Calculated properties

Within HSE06 hybrid DFT, AlPb2TaO6 (Amm2) is found to have a calculated min. direct gap of 2.712 eV.
Within DFT-LDA, C (R-3m) (remark: without LO-TO splitting) is found to have an ω_max(Γ) of 1608 cm-1. In the lab, C (diamond, Fd-3m) shows a highest zone-centre phonon of 1332 cm⁻¹ (single crystal, T2g, Raman).
Ga4Al2P5As (Cm) (+1% equibiaxial strain in (001)) was studied in DFT (PBE), where its electron band mass equals 0.16 m₀.
Hf6BSnSi (P-6) (constrained to the Ti6BSnSi lattice) was studied in revPBE, where its D(E) averaged from about 0.2 eV below to about 0.2 eV above EF equals 0.547 states/eV per atom.
Within r²SCAN+rVV10, ordered GaTe0.25Se0.375S0.375 (P3m1) is found to have a hole conductivity effective mass (directional harmonic mean) of 0.275 m₀.
Within DFT (PBEsol), ordered ZnSe0.5Te0.5 (P3m1) is found to have a bulk modulus K of 57 GPa.
Within revPBE, BiPd (P63/mmc) (remark: doubtful: it includes the strain energy of another functional's geometry) is found to have a ΔE (vs. Cmc21 phase) of -20.78 meV/atom.
Within PET-MAD-S 1.6+D3(BJ) (machine-learned potential), Sn3MgO4 (Amm2) (+1.6% equibiaxial strain in (001)) is found to have a ΔE vs. the undeformed cell of 5.018 meV/atom and a mean in-plane normal stress in the tension-positive convention of 2.796 GPa.
ordered Ca0.5Sr0.5RuO3 (Imm2) was studied in DFT (PBEsol), where its cell volume per atom equals 12 Å3/atom.
TiSiO4 (P2) (+3% uniaxial strain along [001]) was studied in SevenNet-l3i5 (machine-learned potential) (remark: without LO-TO splitting), where its ω_max(Γ) equals 1089 cm-1.
Within DFT (PBE), FeCr2S2Se2 (C2/m) (+0.8% equibiaxial strain in (001)) is found to have a net magnetic moment μ of 0.3 Bohr magnetons per atom.
Os (P63/mmc) was studied in DFT (PBEsol) (remark: without LO-TO splitting), where its ω_max(Γ) equals 221 cm-1.
Within PW91, ordered Sn0.5Si0.5Pb2 (P3m1) (under 4.5 GPa pressure) is found to have a calculated energy gap of 0.0 eV.
Within DFT (PBE), In2AlP2As (Imm2) is found to have a hole conductivity effective mass (directional harmonic mean) of 0.183 m₀.
HfVTi2O8 (Cmmm) (+0.8% uniaxial strain along [100]) was studied in DFT (PBEsol), where its maximum site-projected spin moment equals 0.862 μ_B, its ΔE vs. the undeformed cell equals 0.744 meV/atom and its uniaxial stress σ (positive in tension) equals 3.109 GPa.
Within PBE+D3, Li8PbO6 (R-3) (shear strain of +4.5% between the [1-100] and [0001] directions) (remark: doubtful) is found to have a hole conductivity effective mass (directional harmonic mean) of 2.137 m₀.
Within DFT (PBEsol), Ag3PS4 (I-42m) is found to have an electron band mass of 0.18 m₀.
Sc2BN3 (C2/m) was studied in DFT-LDA, where its average B-site bond length (6 nearest neighbors) equals 1.940 angstrom.
Within vdW-DF-C09, SnPbO2 (Cmc21) (+1.5% biaxial strain in the (001) plane) (remark: doubtful) is found to have a hole conductivity effective mass (directional harmonic mean) of 2.174 m₀.
Hg3STe2 (P3m1) (uniaxial strain ∥ [0001]: +1.5%) was studied in DFT (PBEsol), where its calculated energy gap equals 0.0 eV.
Within HSE06 hybrid DFT, Cs2NaAlCl6 (Fm-3m) is found to have a calculated min. direct gap of 5.595 eV.
PdPtSbSn (P3m1) (constrained to the PdPtSbBi lattice) was studied in DFT (PBEsol), where its mean nearest-neighbour distance equals 2.779 angstrom and its average Sn-site bond length (6 nearest neighbors) equals 2.804 angstrom.
Within DFT (PBE), MnFe2Pt2Co7 (Pmm2) is found to have a cell volume per atom of 12 Å3/atom.
LaEuRu4Al6 (P6/mmm) was studied in MACE-MPA-0 (machine-learned potential), where its cell volume per atom equals 18 Å3/atom.